Hg₂ZnSe₃ (space group I-4m2, No. 119) / GGA-PBEsol / density 7.304 g/cm³ / mean distance to the nearest neighbour 2.559 Å / lattice constant a 4.205 Å / lattice constant c 18.09 Å / mean distance from the Se site to its 4 nearest neighbours 2.590 Å
C14 TaMn₂ / GGA-PBEsol / density 12.70 g/cm³ / mean distance to the nearest neighbour 2.476 Å / lattice constant a 4.747 Å / lattice constant c 7.793 Å / mean distance from the Ta site to its 16 nearest neighbours 2.815 Å [lab value: a = 4.86, c = 7.94 Å (MgZn2 type (C14))]
NbAg (space group Pmma, No. 51) / r²SCAN / density 9.604 g/cm³ / mean distance to the nearest neighbour 2.762 Å / lattice constant a 4.742 Å / lattice constant b 2.762 Å / lattice constant c 5.301 Å / mean distance from the Nb site to its 12 nearest neighbours 2.915 Å
In2GaAlAs4 (space group R3m) / GGA-PBEsol / density 5.099 g/cm³ / mean distance to the nearest neighbour 2.513 Å / lattice constant a 4.160 Å / lattice constant c 40.82 Å / mean distance from the As site to its 4 nearest neighbours 2.550 Å
Se (space group P3₁21, No. 152) / PBE+D3(BJ) / density 5.418 g/cm³ / mean distance to the nearest neighbour 2.445 Å / lattice constant a 4.041 Å / lattice constant c 5.135 Å / shortest distance from Se to another atom 2.445 Å [lab value: density 4.79 g/cm³ (α, blue, hexagonal, 293 K), a = 4.366, c = 4.959 Å (grey hexagonal)]
WMoSe₄ (space group P-6m2, No. 187) / PBE+D3(BJ) / density 8.326 g/cm³ / mean distance to the nearest neighbour 2.532 Å / lattice constant a 3.279 Å / lattice constant c 12.76 Å / mean distance from the Se site to its 3 nearest neighbours 2.532 Å
fct PtFe / GGA-PBEsol / density 15.54 g/cm³ / mean distance to the nearest neighbour 2.656 Å / lattice constant a 2.687 Å / lattice constant c 3.712 Å / mean distance from the Pt site to its 12 nearest neighbours 2.667 Å [lab value: a = 2.719, c = 3.722 Å (CuAu type (L1_0), primitive tetragonal cell, c/a = 1.369); PtFe (tetraferroplatinum, tetragonal, P4/mmm): density 15.16 g/cm³]
wurtzite GaSb (space group P6₃mc, No. 186), external pressure of 2 GPa / r²SCAN / density 5.712 g/cm³ / mean distance to the nearest neighbour 2.622 Å / shortest distance from Ga to another atom 2.622 Å [lab value: GaSb (zincblende, F-43m) at ambient pressure: density 5610 kg/m³ (298 K)]
cubic spinel NiCo₂O₄ / GGA-PBEsol / density 6.313 g/cm³ / mean distance to the nearest neighbour 1.897 Å / lattice constant a 7.970 Å / mean distance from the O site to its 4 nearest neighbours 1.897 Å [lab value: density 6.015 g/cm³ (spinel, X-ray density), a = 8.121 Å (spinel)]
RbH₈ScN₄ (space group P4/n, No. 85) / GGA-PBEsol / density 2.202 g/cm³ / mean distance to the nearest neighbour 1.243 Å / lattice constant a 7.499 Å / lattice constant c 5.218 Å / mean distance from the Sc site to its 4 nearest neighbours 2.058 Å
In₃GaNSb₃ (space group Pmm2, No. 25) / GGA-PBE / density 5.745 g/cm³ / mean distance to the nearest neighbour 2.594 Å / lattice constant a 4.221 Å / lattice constant b 4.376 Å / lattice constant c 12.42 Å / mean distance from the N site to its 4 nearest neighbours 2.315 Å
Re₂SSe₃ (space group P3m1, No. 156) / PBE+D3(BJ) / density 9.707 g/cm³ / mean distance to the nearest neighbour 2.482 Å / lattice constant a 3.159 Å / lattice constant c 12.69 Å / mean distance from the Re site to its 6 nearest neighbours 2.501 Å